Compound	Case	Functional	Remark	C_Q(¹⁷O) [MHz]
a-InGaZnO4 obtained at a quenching rate of 270 K ps⁻¹	O atom (bonded to 1 In and 3 Zn; 2.89 Å from the defect) at interstitial H (charge -1; as a hydroxyl; nearest metals Ga at 2.4 Å, In at 2.5 Å, Zn at 2.6 Å, In at 2.7 Å and Zn at 2.7 Å)	LAK on r²SCAN geometries	such values missed their lab check; a learned potential made the glass; it may ionize in a larger cell; metals trap two of the electrons, and in HSE06 such forms are almost never as stable as charge +1; includes a lasting rearrangement of the glass	2.00
In-Ga-Zn oxide (amorphous, 1:3:6 metal atomic ratio)	O atom (bonded to 1 Ga and 3 Zn at 1.92 to 2.11 Å), pristine structure from quench run 2	HSE06 on r²SCAN geometries	such values missed their lab check; a learned potential made the glass	3.51